DFT results

RbCuTe3 [C2/c], (001) surface, 3.8 Å film by vdW-DF3-opt2 (remark: doubtful: it includes the strain energy of another functional's geometry) → surface energy γ 0.3 J m-2
CaAl2O4 [P2_1/m, #11], (010) slab, 7.5 Å slab by r²SCAN → conduction band minimum below the vacuum level 1.0 eV
MnGa [R-3m, #166], Mo dopant on a Mn site (MoMn) (site 1 of 3), 1 of 13 replaced by r²SCAN (remark: doubtful) → substitution energy 0.3 eV
L11 PtCu, Ga dopant on a Cu site (GaCu), 1 of 16 replaced by r²SCAN → substitution energy -0.9 eV
Ra2TlTaO6 [Fm-3m, #225] by PET-MAD-S 1.6 (machine-learned potential) (remark: without LO-TO splitting) → maximum zone-center phonon frequency (no LO-TO splitting) 743 cm⁻¹
Ba4Ga3Ge [Pmm2], neutral Ga vacancy (site 1 of 3), 32-atom cell, from the pure elements by PET-MAD-S 1.6 (machine-learned potential) → energy of formation 1.6 eV
ε-Cu3Sn [Pmmn], (001) surface, 14.3 Å film by HSEsol (remark: doubtful: it includes the strain energy of another functional's geometry) → surface energy γ 1.1 J m-2
CuRh2Sn2 [Pmma] by N12 → average DOS within approximately ±0.4 eV of the Fermi level 0.496 states/eV per atom
Ca2NF [Fd-3m, #227], (001) slab, 4.9 Å slab by PBEsol+D3(BJ) (remark: doubtful: it includes the strain energy of another functional's geometry) → surface energy γ 1.1 J m-2
TaMo [Pmmm, #47] by EAM (force field) → cell volume per atom 17 Å3/atom
La2YNi [Pnma], (110) surface, 8.6 Å film by LDA → vacuum work function 3.1 eV
SrCuCrAs2 [I-4m2, #119], (100) slab, 8.0 Å slab by r2SCAN+rVV10 → magnetic moment 0.6 Bohr magnetons per atom